{"formula": "W₂MoO₉", "sg": "Cmmm", "xc": "HSE06@PBE", "theoretical band gap [eV]": 1.9}
{"formula": "cinnabar (HgS)", "sg": "P3₂21", "expt.": "C33 = 48.6 GPa (α (cinnabar)), C44 = 21.4 GPa (cinnabar, single crystal), longitudinal speed of sound = 2.4 km/s (cinnabar), transverse speed of sound = 1.27 km/s (cinnabar); HgS (phase not stated): Debye temperature = 152 K (calorimetric, extrapolated to 0 K)", "xc": "PBEsol", "elastic constant C33 [GPa]": 55.76, "elastic constant C44 [GPa]": 21.53, "Poisson's ratio (Hill average)": 0.210, "longitudinal speed of sound in a polycrystal [km/s]": 2.305, "transverse speed of sound in a polycrystal [km/s]": 1.396, "elastic Debye temperature [K]": 161.2}
{"formula": "BaPt₂S₃", "sg": "P4₁2₁2", "xc": "HSE06@PBE", "theoretical smallest direct gap [eV]": 2.284}
{"formula": "ScCu₂GaO₄", "sg": "P-3m1", "xc": "HSE06", "theoretical band gap [eV]": 2.3}